Relaxed structures from a DFT study of AlH3(N(CH3)3) adsorbed on Mo(110) precovered with 2.9 (CH3)3CN per nm²

They can include metastable forms and reference structures, such as a clean host or a free molecule. Learned potentials proposed many of the starting structures, and made any amorphous part.

A slab (AlC23H57Mo100N6), relaxed in rev-vdW-DF2 with the first 50 atoms held:
187
Lattice="13.6343 0 0 -4.5448 12.8545 0 0 0 25" pbc="T T F"
Mo 0 0 6
Mo 2.727 0 6
Mo 5.454 0 6
Mo 8.181 0 6
Mo 10.907 0 6
Mo -0.909 2.571 6
Mo 1.818 2.571 6
Mo 4.545 2.571 6
Mo 7.272 2.571 6
Mo 9.998 2.571 6
Mo -1.818 5.142 6
Mo 0.909 5.142 6
Mo 3.636 5.142 6
Mo 6.363 5.142 6
Mo 9.089 5.142 6
Mo -2.727 7.713 6
Mo 0 7.713 6
Mo 2.727 7.713 6
Mo 5.454 7.713 6
Mo 8.181 7.713 6
Mo -3.636 10.284 6
Mo -0.909 10.284 6
Mo 1.818 10.284 6
Mo 4.545 10.284 6
Mo 7.272 10.284 6
Mo 0.909 1.286 8.226
Mo 3.636 1.286 8.226
Mo 6.363 1.286 8.226
Mo 9.089 1.286 8.226
Mo 11.816 1.286 8.226
Mo 0 3.856 8.226
Mo 2.727 3.856 8.226
Mo 5.454 3.856 8.226
Mo 8.181 3.856 8.226
Mo 10.907 3.856 8.226
Mo -0.909 6.427 8.226
Mo 1.818 6.427 8.226
Mo 4.545 6.427 8.226
Mo 7.272 6.427 8.226
Mo 9.999 6.427 8.226
Mo -1.818 8.998 8.226
Mo 0.909 8.998 8.226
Mo 3.636 8.998 8.226
Mo 6.363 8.998 8.226
Mo 9.089 8.998 8.226
Mo -2.727 11.569 8.226
Mo 0 11.569 8.226
Mo 2.727 11.569 8.226
Mo 5.454 11.569 8.226
Mo 8.181 11.569 8.226
Mo 1.832 2.562 10.393
Mo 9.992 2.561 10.447
Mo 9.106 5.144 10.434
Mo 0.009 7.718 10.441
Mo 2.73 7.691 10.445
Mo 5.464 7.725 10.427
Mo 8.179 7.714 10.441
Mo 10.91 7.691 10.431
Mo 4.539 10.29 10.442
Mo 7.268 10.276 10.434
Mo 0.93 12.837 10.399
Mo 10.93 0.006 10.451
Mo -0.906 2.569 10.476
Mo 4.545 2.566 10.475
Mo 7.265 2.576 10.476
Mo 0.912 5.143 10.478
Mo 3.644 5.143 10.467
Mo 6.373 5.145 10.476
Mo 11.812 5.142 10.484
Mo -0.918 10.287 10.475
Mo 1.827 10.273 10.473
Mo 9.998 10.274 10.48
Mo -4.54 12.846 10.474
Mo 3.649 12.848 10.474
Mo -1.812 12.853 10.475
Mo 6.35 1.239 12.625
Mo 3.624 1.285 12.575
Mo 9.177 1.274 12.595
Mo 11.823 1.327 12.638
Mo 0.092 3.799 12.57
Mo 8.175 3.842 12.639
Mo 1.79 6.407 12.634
Mo 4.573 6.382 12.635
Mo 7.264 6.416 12.583
Mo 9.945 6.451 12.6
Mo 0.942 8.917 12.579
Mo 3.665 8.941 12.63
Mo -1.807 8.982 12.627
Mo 6.394 8.988 12.572
Mo 9.095 9.014 12.585
Mo 0.033 11.576 12.645
Mo 5.525 11.565 12.634
Mo 0.945 1.301 12.657
Mo 2.731 3.821 12.665
Mo 5.47 3.812 12.695
Mo 10.91 3.878 12.666
Mo -0.941 6.415 12.679
Mo -2.667 11.545 12.703
Mo 2.649 11.615 12.698
Mo 8.254 11.58 12.663
N 13.208 0.356 13.949
N 3.218 5.444 13.931
N 6.859 2.801 13.953
N 11.277 5.526 13.962
N -1.246 10.533 13.965
H 3.479 8.912 14.471
H 5.451 11.81 14.468
Al 4.236 10.512 14.608
H 2.773 11.522 14.581
H 9.199 2.295 14.955
H 8.322 0.745 15.125
H 0.871 9.297 15.067
H -0.556 8.229 15.242
H 6.066 0.573 15.297
H 9.325 4.362 15.347
C 13.253 0.361 15.439
C 7.066 2.486 15.4
C 3.255 5.528 15.419
H 4.603 7.203 15.431
C -0.987 10.363 15.431
H 1.773 0.061 15.459
C 8.418 1.768 15.529
C 11.123 5.519 15.452
H 5.436 5.647 15.469
H 1.159 5.982 15.466
H 9.379 6.832 15.48
H 2.198 7.42 15.465
H -2.693 7.674 15.539
H 8.899 11.04 15.544
H 0.76 11.632 15.534
H 11.258 1.208 15.601
H 1.277 1.752 15.601
H 12.58 2.408 15.613
H 10.794 3.388 15.591
H 3.856 3.451 15.632
C -0.081 9.143 15.623
H -3.02 9.588 15.628
H 7.244 11.661 15.617
H -0.553 4.613 15.717
H 4.984 1.903 15.768
H 2.107 3.724 15.759
H 7.429 4.622 15.778
H -0.769 12.515 15.76
C 1.027 0.726 15.914
C 5.999 1.5 15.885
C 10.289 4.321 15.866
C 4.563 6.187 15.856
C 2.087 6.402 15.866
C 10.401 6.792 15.897
C 12.278 1.413 15.967
C 3.093 4.136 16.027
H -0.598 6.374 15.997
C -0.241 11.578 15.987
C 8.273 11.844 15.957
C -1.151 5.439 16.136
C -2.296 10.174 16.211
C 6.991 3.747 16.276
H -2.752 11.141 16.444
H 5.944 3.976 16.507
H 5.528 8.552 16.547
H 8.762 1.706 16.575
H 6.527 10.025 16.559
N 4.432 10.368 16.649
H 0.174 8.997 16.687
H 3.119 8.711 16.82
H 5.43 12.237 16.81
H 1.106 0.662 17.013
H 6.157 1.257 16.951
H 10.11 4.318 16.955
H 4.632 6.242 16.957
H 2.012 6.442 16.967
H 10.335 6.834 16.998
C 5.633 9.552 16.979
H 2.338 10.313 16.958
H 12.266 1.421 17.071
H 3.174 4.171 17.127
H -0.136 11.495 17.083
H 8.315 11.803 17.06
H 3.661 12.293 17.058
H 7.516 3.586 17.231
H -1.272 5.271 17.219
H -2.107 9.654 17.164
C 3.224 9.723 17.225
C 4.573 11.717 17.254
H 5.735 9.472 18.075
H 3.318 9.673 18.324
H 4.721 11.62 18.343

A slab (AlC23H57Mo100N6), relaxed in rev-vdW-DF2 with the first 50 atoms held:
187
Lattice="13.6343 0 0 -4.5448 12.8545 0 0 0 25" pbc="T T F"
Mo 0 0 6
Mo 2.727 0 6
Mo 5.454 0 6
Mo 8.181 0 6
Mo 10.907 0 6
Mo -0.909 2.571 6
Mo 1.818 2.571 6
Mo 4.545 2.571 6
Mo 7.272 2.571 6
Mo 9.998 2.571 6
Mo -1.818 5.142 6
Mo 0.909 5.142 6
Mo 3.636 5.142 6
Mo 6.363 5.142 6
Mo 9.089 5.142 6
Mo -2.727 7.713 6
Mo 0 7.713 6
Mo 2.727 7.713 6
Mo 5.454 7.713 6
Mo 8.181 7.713 6
Mo -3.636 10.284 6
Mo -0.909 10.284 6
Mo 1.818 10.284 6
Mo 4.545 10.284 6
Mo 7.272 10.284 6
Mo 0.909 1.286 8.226
Mo 3.636 1.286 8.226
Mo 6.363 1.286 8.226
Mo 9.089 1.286 8.226
Mo 11.816 1.286 8.226
Mo 0 3.856 8.226
Mo 2.727 3.856 8.226
Mo 5.454 3.856 8.226
Mo 8.181 3.856 8.226
Mo 10.907 3.856 8.226
Mo -0.909 6.427 8.226
Mo 1.818 6.427 8.226
Mo 4.545 6.427 8.226
Mo 7.272 6.427 8.226
Mo 9.999 6.427 8.226
Mo -1.818 8.998 8.226
Mo 0.909 8.998 8.226
Mo 3.636 8.998 8.226
Mo 6.363 8.998 8.226
Mo 9.089 8.998 8.226
Mo -2.727 11.569 8.226
Mo 0 11.569 8.226
Mo 2.727 11.569 8.226
Mo 5.454 11.569 8.226
Mo 8.181 11.569 8.226
Mo 0 0.024 10.441
Mo 5.463 0.003 10.444
Mo 7.273 2.561 10.443
Mo 0.92 5.135 10.382
Mo 5.434 7.702 10.444
Mo 10.904 7.716 10.41
Mo 4.567 10.289 10.423
Mo 7.285 10.274 10.439
Mo -1.823 12.843 10.447
Mo 3.644 12.849 10.435
Mo 6.364 12.833 10.424
Mo 1.825 2.564 10.477
Mo 4.56 2.561 10.482
Mo 9.995 2.568 10.476
Mo 12.706 2.576 10.469
Mo -1.814 5.147 10.475
Mo 3.644 5.138 10.477
Mo 6.375 5.149 10.454
Mo 9.09 5.144 10.479
Mo -0.004 7.709 10.476
Mo 2.715 7.731 10.467
Mo 8.174 7.715 10.483
Mo -0.911 10.284 10.476
Mo 1.82 10.289 10.473
Mo 9.992 10.29 10.479
Mo 5.436 11.582 12.545
Mo 6.434 1.239 12.612
Mo 1.017 1.262 12.605
Mo 9.106 1.308 12.585
Mo 11.82 1.309 12.633
Mo 0.039 3.891 12.632
Mo 2.64 3.918 12.605
Mo 4.602 6.347 12.6
Mo -0.911 6.438 12.574
Mo 1.804 6.378 12.631
Mo 7.244 6.401 12.64
Mo 10.025 6.443 12.649
Mo 3.618 8.991 12.633
Mo 6.288 8.972 12.645
Mo 0.017 11.53 12.641
Mo 2.714 11.548 12.583
Mo -2.714 11.607 12.624
Mo 8.176 11.645 12.641
Mo 3.679 1.31 12.668
Mo 5.455 3.814 12.655
Mo 10.961 3.844 12.702
Mo 8.235 3.856 12.652
Mo -1.812 8.981 12.657
Mo 0.939 8.954 12.698
Mo 9.145 8.965 12.669
N 8.652 5.483 13.948
N 2.352 7.918 13.949
N -1.398 10.593 13.941
N 5.104 2.145 13.96
N 12.408 2.858 13.957
H 6.271 8.829 14.49
H 8.269 11.714 14.485
H 8.935 9.123 14.577
Al 7.489 10.121 14.612
H 0.497 1.08 14.942
H 4.528 6.819 15.063
H 1.215 2.718 15.212
H 6.25 4.127 15.165
H 3.163 5.67 15.31
H 10.95 5.986 15.336
H 11.785 0.704 15.448
H 7.399 1.728 15.359
C 5.269 2.226 15.445
C 12.688 2.643 15.408
C 8.799 5.581 15.432
H 9.916 7.425 15.359
C 2.586 7.756 15.413
C -1.441 10.639 15.431
H -2.19 12.681 15.358
H 9.795 3.682 15.545
H 4.157 9.209 15.477
H -3.441 11.443 15.501
H 0.356 11.857 15.495
H 6.347 0.329 15.614
C 0.441 2.013 15.55
C 3.594 6.627 15.639
H 7.597 7.352 15.629
H -1.4 8.454 15.57
H 4.55 4.249 15.672
H -0.298 4.693 15.679
H 6.636 5.872 15.717
H 0.873 6.461 15.686
H 0.638 10.127 15.686
H 10.632 1.995 15.838
H 3.14 2.28 15.826
C 5.481 3.687 15.818
C 10.035 6.416 15.773
H -2.999 9.186 15.784
H 2.561 9.924 15.764
C -2.434 11.727 15.84
C 6.485 1.388 15.873
H 8.065 3.573 15.881
H 3.875 0.669 16.031
C 11.667 1.659 15.983
C 8.954 4.189 16.037
C 7.59 6.322 16.009
H 0.533 8.167 16.034
C 3.187 9.047 15.974
C -1.933 9.31 16.01
C -0.041 10.943 15.958
H 5.994 12.246 15.988
C 1.287 7.38 16.129
H 4.967 10.81 16.148
C 4.028 1.739 16.182
C -0.947 3.962 16.185
H 11.681 4.385 16.262
H 0.655 1.724 16.594
N 7.016 10.48 16.603
C 5.806 11.353 16.591
H 3.877 6.545 16.703
H 5.946 8.659 16.833
H 8.37 12.106 16.768
H 5.802 3.798 16.867
H 10.169 6.494 16.867
H -2.445 11.871 16.935
H 6.641 1.467 16.962
H 11.842 1.499 17.061
H 9.157 4.25 17.12
H 7.646 6.339 17.111
H 3.342 8.968 17.064
H -1.794 9.289 17.105
H -0.037 11.062 17.055
H -0.565 3.801 17.206
H 1.474 7.203 17.201
H 4.136 1.919 17.265
H 9.002 10.534 17.335
C 8.12 11.185 17.304
C 6.701 9.246 17.367
H 7.612 8.648 17.478
H 5.555 11.645 17.627
H 7.806 11.429 18.334
H 6.32 9.521 18.366

A slab (AlC23H57Mo100N6), relaxed in rev-vdW-DF2 with the first 50 atoms held:
187
Lattice="13.6343 0 0 -4.5448 12.8545 0 0 0 25" pbc="T T F"
Mo 0 0 6
Mo 2.727 0 6
Mo 5.454 0 6
Mo 8.181 0 6
Mo 10.907 0 6
Mo -0.909 2.571 6
Mo 1.818 2.571 6
Mo 4.545 2.571 6
Mo 7.272 2.571 6
Mo 9.998 2.571 6
Mo -1.818 5.142 6
Mo 0.909 5.142 6
Mo 3.636 5.142 6
Mo 6.363 5.142 6
Mo 9.089 5.142 6
Mo -2.727 7.713 6
Mo 0 7.713 6
Mo 2.727 7.713 6
Mo 5.454 7.713 6
Mo 8.181 7.713 6
Mo -3.636 10.284 6
Mo -0.909 10.284 6
Mo 1.818 10.284 6
Mo 4.545 10.284 6
Mo 7.272 10.284 6
Mo 0.909 1.286 8.226
Mo 3.636 1.286 8.226
Mo 6.363 1.286 8.226
Mo 9.089 1.286 8.226
Mo 11.816 1.286 8.226
Mo 0 3.856 8.226
Mo 2.727 3.856 8.226
Mo 5.454 3.856 8.226
Mo 8.181 3.856 8.226
Mo 10.907 3.856 8.226
Mo -0.909 6.427 8.226
Mo 1.818 6.427 8.226
Mo 4.545 6.427 8.226
Mo 7.272 6.427 8.226
Mo 9.999 6.427 8.226
Mo -1.818 8.998 8.226
Mo 0.909 8.998 8.226
Mo 3.636 8.998 8.226
Mo 6.363 8.998 8.226
Mo 9.089 8.998 8.226
Mo -2.727 11.569 8.226
Mo 0 11.569 8.226
Mo 2.727 11.569 8.226
Mo 5.454 11.569 8.226
Mo 8.181 11.569 8.226
Mo 1.813 2.565 10.448
Mo 9.079 5.122 10.432
Mo 11.805 5.168 10.439
Mo -0.018 7.702 10.437
Mo 5.449 7.72 10.403
Mo 7.272 10.293 10.443
Mo 3.649 12.85 10.394
Mo 0.02 0.001 10.457
Mo 2.732 0.003 10.477
Mo 5.458 0.011 10.473
Mo 10.92 -0.001 10.474
Mo 4.551 2.582 10.451
Mo 7.278 2.553 10.452
Mo 10.008 2.569 10.464
Mo 12.71 2.583 10.456
Mo 0.912 5.13 10.462
Mo 3.644 5.14 10.479
Mo 6.363 5.146 10.455
Mo 2.717 7.715 10.474
Mo 8.18 7.705 10.462
Mo 10.903 7.713 10.471
Mo -3.63 10.277 10.455
Mo -0.907 10.3 10.461
Mo 1.802 10.294 10.473
Mo 4.545 10.277 10.466
Mo 3.642 1.271 12.646
Mo 6.36 1.283 12.591
Mo 9.075 1.281 12.635
Mo 11.839 1.288 12.642
Mo 0.879 1.364 12.603
Mo 5.484 3.811 12.635
Mo 0.026 3.883 12.574
Mo 8.121 3.91 12.588
Mo 10.89 3.864 12.622
Mo -0.896 6.415 12.636
Mo 4.535 6.415 12.63
Mo 7.31 6.41 12.573
Mo 1.717 6.497 12.605
Mo 3.665 8.926 12.585
Mo 6.354 8.915 12.641
Mo 9.038 9.059 12.606
Mo 2.74 11.613 12.63
Mo 2.742 3.9 12.673
Mo 9.994 6.404 12.655
Mo -1.847 9.002 12.658
Mo 0.91 8.986 12.651
Mo 0.035 11.53 12.687
Mo -2.667 11.58 12.673
Mo 5.36 11.589 12.657
Mo 8.208 11.593 12.659
N 2.181 0.422 13.929
N 10.429 2.239 13.928
N -2.3 7.365 13.949
N 4.181 4.817 13.952
N 1.489 10.557 13.955
H 6.007 8.93 14.447
H 5.46 11.443 14.513
H 8.047 11.862 14.497
Al 6.938 10.458 14.623
H 3.619 9.328 15.069
H 8.778 3.948 15.169
H 11.596 4.144 15.342
H 5.706 6.583 15.348
H 2.145 8.345 15.348
H 3.481 11.876 15.325
C 2.125 0.449 15.417
C 10.302 2.388 15.406
C 4.274 4.954 15.436
H 10.153 5.411 15.415
H 4.006 7.116 15.425
C -2.42 7.312 15.436
C 1.804 10.487 15.416
H 0.002 0.868 15.51
H 1.015 2.331 15.482
H 8.127 2.321 15.494
H 9.093 6.823 15.468
H 10.002 9.099 15.506
H -1.825 11.252 15.482
H -3.575 11.491 15.512
H 4.29 0.419 15.637
H 3.57 2.035 15.599
H 5.228 2.973 15.59
H -0.869 5.782 15.643
C 8.943 3.018 15.746
H 6.343 4.345 15.653
H 2.182 5.474 15.712
C 2.679 9.258 15.658
H -1.901 9.392 15.673
H 1.917 12.65 15.676
H 9.517 0.398 15.757
H 11.293 0.503 15.786
H 12.41 2.666 15.845
H 2.491 3.732 15.783
C 4.722 6.372 15.8
C 10.045 6.411 15.845
H -0.267 7.44 15.753
C 0.943 1.306 15.879
C 11.471 3.228 15.935
H -0.042 9.472 15.888
C 2.531 11.758 15.872
C -2.62 11.878 15.898
C 3.428 1.016 15.973
C 5.349 3.994 15.973
C -1.104 6.784 16.031
C -2.704 8.711 15.962
C 10.365 1.017 16.079
C 2.897 4.712 16.065
H -0.074 11.229 16.209
C 0.54 10.325 16.253
H 6.54 8.129 16.521
H 8.278 8.515 16.593
H 2.946 9.158 16.724
H 4.897 9.883 16.721
N 6.985 10.194 16.692
H 8.874 3.271 16.818
H 9.988 6.314 16.944
H 4.799 6.476 16.897
H 0.907 1.358 16.981
H 11.319 3.504 16.991
C 7.292 8.77 16.992
H 2.743 11.711 16.954
H -2.596 11.806 17
H 3.415 1.043 17.076
H 5.327 3.965 17.076
H -1.168 6.731 17.131
H -2.797 8.717 17.063
H 8.992 10.739 17.082
H 5.402 11.558 17.074
H 7.834 12.097 17.123
H 10.339 1.132 17.176
H 2.954 4.764 17.165
C 5.638 10.502 17.235
H 0.802 10.143 17.309
C 7.987 11.044 17.385
H 7.285 8.616 18.085
H 5.618 10.278 18.317
H 7.881 10.916 18.476

A slab (AlC23H57Mo100N6), relaxed in rev-vdW-DF2 with the first 50 atoms held:
187
Lattice="13.6343 0 0 -4.5448 12.8545 0 0 0 30" pbc="T T F"
Mo 0 0 6
Mo 2.727 0 6
Mo 5.454 0 6
Mo 8.181 0 6
Mo 10.907 0 6
Mo -0.909 2.571 6
Mo 1.818 2.571 6
Mo 4.545 2.571 6
Mo 7.272 2.571 6
Mo 9.998 2.571 6
Mo -1.818 5.142 6
Mo 0.909 5.142 6
Mo 3.636 5.142 6
Mo 6.363 5.142 6
Mo 9.089 5.142 6
Mo -2.727 7.713 6
Mo 0 7.713 6
Mo 2.727 7.713 6
Mo 5.454 7.713 6
Mo 8.181 7.713 6
Mo -3.636 10.284 6
Mo -0.909 10.284 6
Mo 1.818 10.284 6
Mo 4.545 10.284 6
Mo 7.272 10.284 6
Mo 0.909 1.286 8.226
Mo 3.636 1.286 8.226
Mo 6.363 1.286 8.226
Mo 9.089 1.286 8.226
Mo 11.816 1.286 8.226
Mo 0 3.856 8.226
Mo 2.727 3.856 8.226
Mo 5.454 3.856 8.226
Mo 8.181 3.856 8.226
Mo 10.907 3.856 8.226
Mo -0.909 6.427 8.226
Mo 1.818 6.427 8.226
Mo 4.545 6.427 8.226
Mo 7.272 6.427 8.226
Mo 9.999 6.427 8.226
Mo -1.818 8.998 8.226
Mo 0.909 8.998 8.226
Mo 3.636 8.998 8.226
Mo 6.363 8.998 8.226
Mo 9.089 8.998 8.226
Mo -2.727 11.569 8.226
Mo 0 11.569 8.226
Mo 2.727 11.569 8.226
Mo 5.454 11.569 8.226
Mo 8.181 11.569 8.226
Mo 1.82 2.584 10.398
Mo 10.015 2.577 10.43
Mo 6.334 5.13 10.445
Mo 11.794 5.134 10.425
Mo 5.457 7.713 10.446
Mo -3.639 10.307 10.437
Mo 1.825 10.286 10.382
Mo 7.278 10.263 10.444
Mo 2.723 0.019 10.459
Mo 8.19 0.011 10.466
Mo 10.911 0 10.49
Mo 13.625 0.001 10.468
Mo -0.9 2.566 10.465
Mo 4.536 2.571 10.466
Mo 7.281 2.563 10.461
Mo 0.903 5.141 10.483
Mo 3.635 5.15 10.487
Mo 9.076 5.146 10.465
Mo -0.001 7.697 10.467
Mo 2.73 7.712 10.485
Mo 8.181 7.706 10.468
Mo 10.903 7.715 10.487
Mo -0.905 10.286 10.462
Mo 4.545 10.279 10.465
Mo 0.921 12.85 10.464
Mo 0.924 1.316 12.627
Mo 3.619 1.274 12.569
Mo 5.509 3.834 12.632
Mo 0.002 3.864 12.563
Mo 8.192 3.86 12.564
Mo 10.901 3.859 12.564
Mo 7.269 6.433 12.631
Mo -1.86 9.046 12.603
Mo 3.63 8.98 12.582
Mo 6.304 9.022 12.6
Mo 0.947 9.052 12.618
Mo -2.693 11.523 12.586
Mo 2.694 11.547 12.623
Mo 5.514 11.521 12.593
Mo 0.009 11.565 12.574
Mo 6.347 1.296 12.655
Mo 9.104 1.264 12.668
Mo 11.777 1.305 12.663
Mo 2.713 3.843 12.65
Mo -0.956 6.44 12.664
Mo 4.523 6.397 12.687
Mo 10.03 6.412 12.673
Mo 1.749 6.469 12.69
Mo 9.082 9.013 12.66
Mo 8.194 11.572 12.686
N 7.721 0.256 13.927
N 13.234 0.357 13.944
N 4.132 4.719 13.95
N 8.612 7.419 13.947
N 0.327 7.544 13.937
H -1.634 8.976 15.059
H 6.265 7.831 15.196
H 5.058 11.728 15.239
C 7.815 0.119 15.412
C 13.392 0.375 15.433
H 1.932 0.648 15.42
C 4.069 4.605 15.441
C 8.418 7.504 15.427
C 0.14 7.736 15.411
H 7.231 9.319 15.363
H -0.138 9.902 15.371
H 3.547 10.807 15.441
H -3.139 11.798 15.393
H 0.186 2.516 15.499
H 4.56 2.491 15.498
H 2.303 3.34 15.473
H 5.986 3.563 15.545
H 1.941 5.077 15.486
H 7.605 5.472 15.505
H -1.549 6.354 15.508
H 9.522 1.47 15.588
H 4.115 6.783 15.629
H 9.698 9.259 15.622
H 1.373 11.923 15.609
H 5.781 0.835 15.739
H 12.1 2.115 15.698
H 7.941 2.272 15.742
C 7.125 8.279 15.718
H 2.022 8.801 15.658
C -0.698 8.997 15.654
H 7.996 11.244 15.677
H 9.34 5.576 15.843
C 4.081 11.717 15.757
H 6.818 12.576 15.831
C -3.364 12.798 15.813
C 4.949 3.438 15.902
C 2.63 4.314 15.874
H 0.015 5.596 15.851
H 5.666 5.973 15.933
H 10.517 7.707 15.944
C 8.503 1.361 15.998
C -0.511 1.794 15.954
C 8.374 6.082 16.006
C -0.575 6.511 16.002
H 2.133 7.055 15.972
C 1.863 12.827 16.004
C 4.584 5.895 16.081
C 1.496 7.937 16.095
C 9.58 8.26 16.075
C 7.844 12.264 16.066
H -0.994 9.081 16.713
H 6.901 8.307 16.798
H 4.274 11.655 16.841
H -3.254 12.741 16.908
H -0.393 1.83 17.049
H 4.962 3.376 17.002
H 2.546 4.283 16.973
H 8.575 1.284 17.094
H 8.162 6.105 17.088
H -0.744 6.644 17.083
H 1.914 12.753 17.102
H 4.385 5.904 17.165
H 1.357 8.114 17.174
H 9.396 8.388 17.155
H 7.963 12.24 17.161
H 10.667 7.14 19.133
H 9.204 5.235 19.667
H 8.315 7.529 19.781
C 10.945 7.202 20.2
H -1.806 6.579 20.387
H -2.453 8.242 20.459
C 9.51 5.324 20.724
C 8.638 7.581 20.836
H 10.396 4.702 20.903
N 9.831 6.732 21.054
H 8.883 8.619 21.095
H 8.696 4.98 21.374
H 7.826 7.235 21.487
H -1.964 5.874 23.018
Al 10.394 6.852 23.055
H -2.956 8.432 23.146
H 9.049 6.296 23.737
